## MoSe₄Ta₂Te₂ in P3m1, #156
r2SCAN+rVV10 results
volume: 24 Å³/atom

## Pb3Zn3Se5Te in P3m1
r2SCAN results
volume: 31 Å³/atom

## InOSc₂ in R3̄m, #166
HSE06 results
lowest optical phonon at the zone centre (negative if imaginary): 102.8 cm⁻¹

## Ag₅O₄PSe in P4/nmm, #129
mBEEF results
volume: 16 Å³/atom

## O₅Pb₂Sc₂ in C2/m, #12
r2SCAN+rVV10 results
remark: doubtful: it includes the strain energy of another functional's geometry
formation energy: -2.6 eV/atom

## Be₈HfSc₃ in Fmmm, #69
r2SCAN-L results
density of states within about 0.4 eV of the Fermi level: 0.625 states/eV per atom

## In5GaN5As in Cm, -2% biaxial strain in the (001) plane
r2SCAN results
density of states within about 0.4 eV of the Fermi level: 0.069 states/eV per atom
energy relative to the unstrained cell: 8.227 meV/atom
mean in-plane stress, positive in tension: -4.000 GPa

## MoSeTe in Cm, #8, -1.5% biaxial strain in (100), no Poisson relaxation
HSE06@PBE results
calculated band gap: 1.2 eV

## Br₂HgPb₂S₂ in C2/m, #12, keeping the Pb₂HgS₂I₂ lattice
HSE06 results
calculated band gap: 3.0 eV

## C₇H₃F₂N in P2₁/m, #11, external pressure of 3 GPa
HSE06+D3(BJ) results
remark: without LO-TO splitting
highest zone-center phonon: 3299 cm-1

## BrH₃Pb in Cmc2₁, #36
HSE06+D3 results
volume: 20 Å³/atom

## CrNi₉Sc₂ in P4/mmm, #123, +0.5% uniaxial deformation along [001]
PET-OMat-S (machine-learned potential) results
volume: 12 Å³/atom